Computed values

With vdW-DF2, we obtain for AgH4WNS4 [I-4] an E_f of -0.54 eV/atom. With PBEsol, we obtain for rhombohedral MoF3 (molybdenum trifluoride) [R-3c, no. 167] (remark: not the ground state) an E_f of -2.14 eV/atom. Calculations on Hf2Rh2AsP [P-4m2] with MS2 (remark: doubtful: it includes the strain energy of another functional's geometry) yield an E_f of -0.93 eV/atom. With HSE06, we obtain for rhombohedral BaMgAu2 intermetallic [R-3m, no. 166] an E_f of -0.65 eV/atom. Calculations on monoclinic In3SbS3 [Cm, no. 8] with PET-OMAD-S (machine-learned potential) yield an E_f of -0.35 eV/atom. Calculations on hexagonal HfZrSi (hafnium zirconium silicide) [P63/mmc, no. 194] with HSE06 yield an E_f of -0.59 eV/atom. Calculations on orthorhombic ordered W0.75Mo0.25SeTe [Pmm2, no. 25] with r²SCAN+rVV10 yield an E_f of -0.38 eV/atom. With LDA, we obtain for MgZn3S2Se2 [Pm] (remark: doubtful: it includes the strain energy of another functional's geometry) an E_f of -0.91 eV/atom.